{"formula": "GaP(110) at zero adsorbate coverage", "case": "etch step (*P)2(*PH)GaF → the surface without it + GaF(g) (GaF leaving; once the site has reacted with 1 HF), 1.25 nm² slab cell", "xc": "r2SCAN+rVV10", "ZPE correction to the reaction energy toward the non-interacting products [eV]": -0.08}
{"formula": "amorphous phase of Al2SiO5", "case": "reaction Al-O + H2 → Al-H + H-O of one molecule with one Al-O bond, one bond selected for low TS and product energies, r = 1.7 Å, CN(attacked Al) = 4 O, CN(leaving O) = 2 Al, angle at the leaving atom 126°", "xc": "r2SCAN+rVV10", "remark": "this method missed its lab check on reaction energies; a learned potential made the glass; the search is unsure in glasses with a metal; the attacked bond doesn't fully break", "ΔG of reaction at 25 °C, 1 bar per gas [eV]": 0.78, "ΔG of reaction at 400 °C, 1 bar per gas [eV]": 1.26, "ΔG of reaction at 900 °C, 1 bar per gas [eV]": 1.91}